[r²SCAN] cubic double perovskite strontium aluminum niobate, biaxially strained by +2.25% in the (111) plane (remark: doubtful: the result may have an error that comes from the set-up or the analysis): CBM effective mass = 0.98 m0
[LAK] Zn8SeTe7 [Pmm2]: CBM effective mass = 0.15 m0
[PBEsol] ordered Ga₀.₅Al₀.₅N [Cm], biaxially strained by -2.4% in the (001) plane: CBM effective mass = 0.26 m0
[optB88-vdW] cubic BTO [Pm3̄m], external pressure of 16 GPa: CBM effective mass = 0.54 m0; vs experimental value: BaTiO3 (P4mm): electron mass = 6.5 m_e (n-type)
[OFR2] SbOBr [P4/nmm]: CBM effective mass = 0.36 m0
[r²SCAN+rVV10] C₂As₂F₁₂N₂Te₄ [P2₁/c], external pressure of 8 GPa: CBM effective mass = 0.67 m0
[PBEsol] ordered Cs₀.₅Rb₀.₂₅K₀.₂₅CdP [C2/m]: CBM effective mass = 0.04 m0
[r²SCAN] ZnBa₃S₄ [R3̄c]: CBM effective mass = 0.90 m0
[HSE06] SnAgFrCl₂F₄ [C2], biaxially strained by +0.8% in the (001) plane: CBM effective mass = 0.58 m0
[r²SCAN] CaN6 [Fddd], -2.4% biaxial strain in the (100) plane: CBM effective mass = 0.84 m0
[r²SCAN] CaMgOS [P63mc]: CBM effective mass = 0.35 m0
[LDA] cesium cyanide (CsCN) [Pmmn] (remark: doubtful): CBM effective mass = 0.91 m0
[GLLB-SC] beryllium selenide (BeSe) [P6₃/mmc], external pressure of 8 GPa: CBM effective mass = 0.40 m0
[LMBJ] α-boron [R3̄m], (112̄0) in-plane biaxial strain of +2.4%, no out-of-plane cell relaxation (remark: doubtful): CBM effective mass = 0.68 m0; vs experimental value: unstrained B (β-rhombohedral, R-3m): electron mass = 4.5 m_e
[rVV10] C₂H₄O₂SSe [Pc], uniaxial strain ∥ [010]: -1%: CBM effective mass = 1.00 m0
[HSE06+D3(BJ)] C₂H₆Cl₅TaS [Cmc2₁] (remark: doubtful): CBM effective mass = 4.29 m0